Calculated properties

[ωB97M-V/SMD//B3LYP-D4 with 12 explicit outer waters] monoanion [As(C2H4NO2)(OH)5]⁻ in water solution, octahedral, singlet, ligand bound by 1 amine N; ligand, in any protonation state: glycinate: summed IAO partial charge of the outer waters = -0.29 e
[ωB97M-V/SMD//B3LYP-D4 with 12 explicit outer waters] water-solvated [Mn(SO4)(H2O)5] complex, octahedral, sextet, ligand bound by 1 sulfuryl O; ligand, in any protonation state: sulfate: summed IAO partial charge of the outer waters = 0.17 e
[ωB97M-V/SMD//B3LYP-D4 with 12 explicit outer waters] water-solvated [Au(C2H3O2)(H2O)] complex, linear, singlet, ligand bound by 1 carboxyl O; ligand, in any protonation state: acetate: summed IAO partial charge of the outer waters = 0.02 e
[ωB97M-V/SMD//B3LYP-D4 with 12 explicit outer waters] [Co(NH3)4(H2O)2]²⁺ complex in water, six-coordinate octahedral, total spin 3/2: summed IAO partial charge of the outer waters = 0.27 e
[ωB97M-V/SMD//B3LYP-D4 with 12 explicit outer waters] [Ru(C3H5O3)(H2O)4]²⁺ complex in water, octahedral, doublet, ligand bound by 1 alcohol OH and 1 carboxyl O, protonated at coordinated alcohol O; ligand, in any protonation state: L-lactate (remark: a structure keeps a stray imaginary mode): summed IAO partial charge of the outer waters = 0.81 e
[ωB97M-V/SMD//B3LYP-D4 with 12 explicit outer waters] aqueous [Hg(C2H3N3)(H2O)5]²⁺, octahedral, singlet, ligand bound by 1 ring N, protonated at ring N; ligand, in any protonation state: 1,2,4-triazole: summed IAO partial charge of the outer waters = 0.43 e
[ωB97M-V/SMD//B3LYP-D4 with 12 explicit outer waters] water-solvated [Co(C2H3O2)(OH)(H2O)4] complex, octahedral, quartet, ligand bound by 1 carboxyl O; ligand, in any protonation state: acetate: summed IAO partial charge of the outer waters = -0.04 e
[ωB97M-V/SMD//B3LYP-D4 with 12 explicit outer waters] water-solvated [Ag(C3H4N2)(OH)] complex, linear, singlet, ligand bound by 1 ring N, protonated at ring N; ligand, in any protonation state: imidazole: summed IAO partial charge of the outer waters = -0.13 e
[ωB97M-V/SMD//B3LYP-D4 with 12 explicit outer waters] aqueous [CeF5(H2O)]²⁻, octahedral, doublet: summed IAO partial charge of the outer waters = -0.54 e
[ωB97M-V/SMD//B3LYP-D4 with 12 explicit outer waters] water-solvated [Ta(NO3)(OH)4(H2O)] complex, octahedral, singlet, ligand bound by 1 O; ligand, in any protonation state: nitrate: summed IAO partial charge of the outer waters = 0.16 e
[ωB97M-V/SMD//B3LYP-D4 with 12 explicit outer waters] water-solvated [TaF2(OH)3(H2O)] complex, octahedral, spin multiplicity 1: summed IAO partial charge of the outer waters = 0.25 e
[ωB97M-V/SMD//B3LYP-D4 with 12 explicit outer waters] [HfCl6]2- in aqueous media, octahedral, spin multiplicity 1: summed IAO partial charge of the outer waters = -0.29 e
[ωB97M-V/SMD//B3LYP-D4 with 12 explicit outer waters] water-solvated [Hf(C6H5O7)(OH)(H2O)3] complex, capped trigonal prismatic, singlet, ligand bound by 1 alcohol O and 2 carboxyl O, protonated at carboxyl O; ligand, in any protonation state: citrate: summed IAO partial charge of the outer waters = 0.07 e
[ωB97M-V/SMD//B3LYP-D4 with 12 explicit outer waters] [Y(HO2)2(H2O)5]+ in water, tricapped trigonal prismatic, singlet, ligand bound by 2 O and 2 OH, protonated at coordinated O ×2; ligand, in any protonation state: peroxide: summed IAO partial charge of the outer waters = 0.29 e
[ωB97M-V/SMD//B3LYP-D4 with 12 explicit outer waters] monoanion [Co(C2H4O7P2)(H2O)3]⁻ in water solution, octahedral, quintet, ligand bound by 1 alcohol O and 2 phosphoryl O, protonated at phosphoryl O; ligand, in any protonation state: 1-hydroxyethane-1,1-diphosphonate (remark: a ligand is largely a radical, so the oxidation state is only formal): summed IAO partial charge of the outer waters = -0.21 e
[ωB97M-V/SMD//B3LYP-D4 with 12 explicit outer waters] monoanion [PbCl2(OH)(H2O)]⁻ in water solution, disphenoidal, singlet: summed IAO partial charge of the outer waters = -0.26 e
[ωB97M-V/SMD//B3LYP-D4 with 12 explicit outer waters] aqueous [Cu(C2H3N3)2(H2O)]⁺, T-shaped, singlet, ligand bound by 2 ring N, protonated at ring N ×2; ligand, in any protonation state: 1,2,4-triazole: summed IAO partial charge of the outer waters = 0.11 e
[ωB97M-V/SMD//B3LYP-D4 with 12 explicit outer waters] water-solvated [CeF3(H2O)3] complex, doublet state, octahedral geometry: summed IAO partial charge of the outer waters = 0.14 e
[ωB97M-V/SMD//B3LYP-D4 with 12 explicit outer waters] water-solvated [MnF2(H2O)4] complex, octahedral structure, 2S + 1 = 6: summed IAO partial charge of the outer waters = 0.06 e
[ωB97M-V/SMD//B3LYP-D4 with 12 explicit outer waters] aqueous [Ge(H2O)4]²⁺, seesaw, singlet: summed IAO partial charge of the outer waters = 0.69 e
[ωB97M-V/SMD//B3LYP-D4 with 12 explicit outer waters] [CeF(H2O)7]³⁺ in aqueous solution, square antiprismatic, singlet: summed IAO partial charge of the outer waters = 0.83 e
[ωB97M-V/SMD//B3LYP-D4 with 12 explicit outer waters] [ZrCl(OH)2(H2O)3]+ in water, octahedral, spin multiplicity 1: summed IAO partial charge of the outer waters = 0.43 e
[ωB97M-V/SMD//B3LYP-D4 with 12 explicit outer waters] [Cd(C6H5N3)(H2O)5]²⁺ complex in water, octahedral, singlet, ligand bound by 1 ring N, protonated at ring N; ligand, in any protonation state: benzotriazole: summed IAO partial charge of the outer waters = 0.54 e
[ωB97M-V/SMD//B3LYP-D4 with 12 explicit outer waters] [ZrCl2(H2O)6]²⁺ complex in water, trigonal dodecahedral, S = 0: summed IAO partial charge of the outer waters = 0.74 e
[ωB97M-V/SMD//B3LYP-D4 with 12 explicit outer waters] aqueous [Hf(SO3)(OH)2(H2O)3], pentagonal bipyramidal, singlet, ligand bound by 2 O; ligand, in any protonation state: sulfite: summed IAO partial charge of the outer waters = 0.09 e
[ωB97M-V/SMD//B3LYP-D4 with 12 explicit outer waters] [MoO3(C6H4O2)]2- in aqueous media, trigonal bipyramidal, singlet, ligand bound by 2 phenolic O; ligand, in any protonation state: catecholate: summed IAO partial charge of the outer waters = -0.45 e
[ωB97M-V/SMD//B3LYP-D4 with 12 explicit outer waters] monoanion [WF7]⁻ in water solution, capped octahedral, singlet: summed IAO partial charge of the outer waters = -0.10 e
[ωB97M-V/SMD//B3LYP-D4 with 12 explicit outer waters] water-solvated [WO2(C2H4O2)2(OH)2] complex, octahedral, singlet, ligand bound by 2 carboxyl O, protonated at carboxyl O ×2; ligand, in any protonation state: acetate: summed IAO partial charge of the outer waters = 0.01 e
[ωB97M-V/SMD//B3LYP-D4 with 12 explicit outer waters] [Ga(C2H7NO)(OH)(H2O)3]²⁺ complex in water, octahedral, singlet, ligand bound by 1 alcohol OH and 1 amine N, protonated at coordinated alcohol O; ligand, in any protonation state: ethanolamine: summed IAO partial charge of the outer waters = 0.51 e
[ωB97M-V/SMD//B3LYP-D4 with 12 explicit outer waters] aqueous [MoO2(C3H3O4)2(H2O)], octahedral, singlet, ligand bound by 3 carboxyl O, protonated at carboxyl O ×2; ligand, in any protonation state: malonate (remark: a species often fell apart among outer waters): summed IAO partial charge of the outer waters = 0.20 e
[ωB97M-V/SMD//B3LYP-D4 with 12 explicit outer waters] aqueous [B(HPO4)(OH)2]⁻, trigonal planar, singlet, ligand bound by 1 phosphoryl O, protonated at phosphoryl O; ligand, in any protonation state: phosphate: summed IAO partial charge of the outer waters = -0.19 e
[ωB97M-V/SMD//B3LYP-D4 with 12 explicit outer waters] [Ga(H2P2O7)(H2O)4]+ in water, octahedral, singlet, ligand bound by 2 phosphoryl O, protonated at phosphoryl O ×2; ligand, in any protonation state: pyrophosphate: summed IAO partial charge of the outer waters = 0.62 e